First-principles data

- tetragonal Ti4NiAl5 intermetallic (P4/mmm): r2SCAN+rVV10 volume per atom 15 Å3/atom
- rhombohedral niobium disulfide (NbS2) (R-3m): rVV10 average DOS within approximately ±0.2 eV of the Fermi level 0.664 states/eV per atom, mean carrier speed at the Fermi energy 4.011 10⁵ m/s
- CsRbZnFeH6 (P3m1): HSE calculated band gap 3.8 eV
- tetragonal TiZr2Cu intermetallic (P4mm), on the lattice of TiMo2Cu: LAK average DOS within approximately ±0.2 eV of the Fermi level 1.220 states/eV per atom, mean carrier speed at the Fermi energy 3.206 10⁵ m/s